Task: estimate the r2SCAN with a full core hole result for the O atom (of those within 4 Å) whose 1s level changes most at an O vacancy (charge +2) in amorphous InGaZnO4 of low density (5.24 g/cm³) (remark: such values missed their lab check; a learned potential made the glass; some sites aren't minima in HSE06; most sites include a lasting rearrangement of the glass).
Answer: centroid shift of the O K-edge X-ray absorption, same atom with versus without the defect, mean over 3 sites bonded to 2 In, 1 Ga and 1 Zn -0.27 eV, defect-induced shift of the O K-edge XANES centroid for the same atom (mean of the 4 sites with 2 In + 1 Zn coordination) -0.17 eV, defect-induced shift of the O K-edge XANES centroid for the same atom (mean of the 3 sites with 2 In + 2 Zn coordination) -0.14 eV and centroid shift of the O K-edge X-ray absorption, same atom with versus without the defect, mean over 5 sites bonded to 1 In, 1 Ga and 1 Zn -0.17 eV